Simulation summary

WOF₂ (I4/mcm) was studied in r2SCAN+U, where its volume per atom equals 15 Å^3/atom.
K₂Pt₂Ge (C222₁) was studied in r²SCAN, where its volume per atom equals 25 Å^3/atom.
Within r2SCAN+rVV10, ScGeTe (P4/nmm) is found to have a volume per atom of 22 Å^3/atom.
Within PBEsol, W₃B₂ (Cmmm) is found to have a volume per atom of 11 Å^3/atom.